Calculated properties

crystal	symmetry	theory	result	experiment
zinc blende BN	-	DFT (r2SCAN)	bulk modulus 392 GPa	bulk modulus 400 GPa (zinc blende, 300 K, adiabatic, derived from elastic constants)
CoCu	P-6m2	DFT (PBE)	net magnetic moment μ 0.83 Bohr magnetons per atom	-